Simulation summary

| formula | symmetry | functional | result |
|---|---|---|---|
| tetragonal Ca$_2$Pt$_3$CuGa$_4$ | P$\bar{4}$m2, tetragonal | r²SCAN | magnitude of the Cu quadrupole coupling constant 18.9 MHz; highest ν$_{NQR}$(Cu) 9.43 MHz |
| tetragonal Ba$_5$InGa$_2$ | I4/mcm, tetragonal | r²SCAN | magnitude of the Ga quadrupole coupling constant 27.3 MHz; highest ν$_{NQR}$(Ga) 13.6 MHz |
| rhombohedral Sc$_2$CrRe$_3$ | R$\bar{3}$m, rhombohedral | r²SCAN | magnitude of the Cr quadrupole coupling constant 14.1 MHz; highest ν$_{NQR}$(Cr) 7.07 MHz; rhenium electric field gradient (V$_{zz}$) -18.2 ×10²¹ V/m²; asymmetry parameter of the electric field gradient at Re 0.20; magnitude of the Re quadrupole coupling constant 853 MHz; highest ν$_{NQR}$(Re) 254 MHz |
| K2ReI2Br4 | C2/m | r2SCAN+rVV10 | magnitude of the Re quadrupole coupling constant 197 MHz; highest ν$_{NQR}$(Re) 59.2 MHz; iodine electric field gradient (V$_{zz}$) 48.1 ×10²¹ V/m²; asymmetry parameter of the electric field gradient at I 0.01; magnitude of the I quadrupole coupling constant 801 MHz; highest ν$_{NQR}$(I) 240 MHz |
| tetragonal Hf$_2$IrIn | P4/mmm, tetragonal | r²SCAN | magnitude of the In quadrupole coupling constant 236 MHz; highest ν$_{NQR}$(In) 39.4 MHz |
| monoclinic Sr$_2$PtTiO$_6$ | P2$_1$/c, monoclinic | r²SCAN | magnitude of the Ti quadrupole coupling constant 1.33 MHz; highest ν$_{NQR}$(Ti) 0.279 MHz |
| olivine-type LiScGeO$_4$ | - | r²SCAN | magnitude of the Sc quadrupole coupling constant 15.5 MHz; highest ν$_{NQR}$(Sc) 3.23 MHz; germanium electric field gradient (V$_{zz}$) -6.62 ×10²¹ V/m²; asymmetry parameter of the electric field gradient at Ge 0.94; magnitude of the Ge quadrupole coupling constant 31.4 MHz; highest ν$_{NQR}$(Ge) 4.83 MHz |
| hexagonal Rb$_3$K$_3$Te$_2$S$_4$ | P$\bar{6}$2m, hexagonal | r2SCAN+rVV10 | magnitude of the S quadrupole coupling constant 48.0 MHz; highest ν$_{NQR}$(S) 24.0 MHz |
| tetragonal Sc$_5$Ni$_2$Ge | I4/mcm, tetragonal | r²SCAN | magnitude of the Ge quadrupole coupling constant 2.88 MHz; highest ν$_{NQR}$(Ge) 0.481 MHz |
| orthorhombic TiPt$_2$Cu | Pmmn, orthorhombic | r²SCAN | magnitude of the Cu quadrupole coupling constant 16.7 MHz; highest ν$_{NQR}$(Cu) 8.38 MHz |
| monoclinic C$_{10}$H$_6$B$_2$N$_4$F$_4$ | C2/m, monoclinic | r2SCAN+rVV10 | magnitude of the N quadrupole coupling constant 3.68 MHz; highest ν$_{NQR}$(N) 3.02 MHz; fluorine electric field gradient (V$_{zz}$) 15.0 ×10²¹ V/m²; asymmetry parameter of the electric field gradient at F 0.05 |
| CuBC4N4 | P-43m | r²SCAN | magnitude of the N quadrupole coupling constant 3.25 MHz; highest ν$_{NQR}$(N) 2.44 MHz |
| orthorhombic Ti$_4$VN | Cmc2$_1$, orthorhombic | r²SCAN | magnitude of the N quadrupole coupling constant 0.588 MHz; highest ν$_{NQR}$(N) 0.463 MHz |
| La5RuIn2 | Pbam | r²SCAN | magnitude of the In quadrupole coupling constant 97.0 MHz; highest ν$_{NQR}$(In) 15.6 MHz |
| W2FeB2 | P4/mbm | r²SCAN | magnitude of the B quadrupole coupling constant 0.349 MHz; highest ν$_{NQR}$(B) 0.175 MHz |
| Sr2UVS6 | P-1 | r²SCAN | magnitude of the V quadrupole coupling constant 6.83 MHz; highest ν$_{NQR}$(V) 1.35 MHz |
| hexagonal Li$_2$Ba$_2$BiP | P$\bar{6}$m2, hexagonal | r2SCAN+rVV10 | magnitude of the Bi quadrupole coupling constant 152 MHz; highest ν$_{NQR}$(Bi) 25.3 MHz; phosphorus electric field gradient (V$_{zz}$) -0.82 ×10²¹ V/m²; asymmetry parameter of the electric field gradient at P 0.00 |
| TlAgMn2Br6 | C2/c | r2SCAN+U+rVV10 | magnitude of the Mn quadrupole coupling constant 9.46 MHz; highest ν$_{NQR}$(Mn) 2.57 MHz |
| monoclinic Ca$_2$MgMoO$_6$ | P2$_1$/c, monoclinic | r²SCAN | magnitude of the Mg quadrupole coupling constant 1.37 MHz; highest ν$_{NQR}$(Mg) 0.406 MHz; molybdenum electric field gradient (V$_{zz}$) -1.48 ×10²¹ V/m²; asymmetry parameter of the electric field gradient at Mo 0.36; magnitude of the Mo quadrupole coupling constant 0.786 MHz; highest ν$_{NQR}$(Mo) 0.230 MHz |
| tetragonal VCr$_2$Mn | I4/mmm, tetragonal | r²SCAN | magnitude of the Mn quadrupole coupling constant 13.7 MHz; highest ν$_{NQR}$(Mn) 4.11 MHz |
| Li2ThBr6 | P-31m | r2SCAN+rVV10 | magnitude of the Th quadrupole coupling constant 797 MHz; highest ν$_{NQR}$(Th) 239 MHz; bromine electric field gradient (V$_{zz}$) 3.24 ×10²¹ V/m²; asymmetry parameter of the electric field gradient at Br 0.39; magnitude of the Br quadrupole coupling constant 24.2 MHz; highest ν$_{NQR}$(Br) 12.4 MHz |
| tetragonal MgTi$_2$Al$_2$ | P4/mbm, tetragonal | r²SCAN | magnitude of the Ti quadrupole coupling constant 39.1 MHz; highest ν$_{NQR}$(Ti) 7.99 MHz; aluminum electric field gradient (V$_{zz}$) 1.21 ×10²¹ V/m²; asymmetry parameter of the electric field gradient at Al 0.67; magnitude of the Al quadrupole coupling constant 4.28 MHz; highest ν$_{NQR}$(Al) 1.20 MHz |
| orthorhombic Y$_3$MgCu$_2$AgIn$_2$ | Amm2, orthorhombic | r²SCAN | magnitude of the In quadrupole coupling constant 144 MHz; highest ν$_{NQR}$(In) 23.9 MHz |
| monoclinic C$_7$H$_7$BrN$_2$O | P2$_1$, monoclinic | r2SCAN+rVV10 | magnitude of the Br quadrupole coupling constant 545 MHz; highest ν$_{NQR}$(Br) 273 MHz |